crystal & case & theory & remark & result \\
\hline
otherwise clean GaAs(001)-β2(2×4) surface & reaction CH3* → CH3(g) (desorption of a radical) at a surface As atom, a neighbouring As bears nothing, the dimer is a top one, 2.55 nm² cell & r²SCAN+rVV10 & - & length of the As-C bond before it breaks 1.96 Å \\
S at the Mo site of a free-standing 2H-phase Janus MoSSe monolayer & - & r²SCAN+rVV10 + SOC & such values missed their lab check & trap level E$_{t}$ − E$_{v}$ (+/0) -0.01 eV; trap depth E$_{c}$ − E$_{t}$ (+/0) 1.61 eV; ε(+1/0) − E$_{vac}$ -5.83 eV; trap level E$_{t}$ − E$_{v}$ (0/−) 1.19 eV; trap depth E$_{c}$ − E$_{t}$ (0/−) 0.41 eV; ε(0/-1) − E$_{vac}$ -4.63 eV \\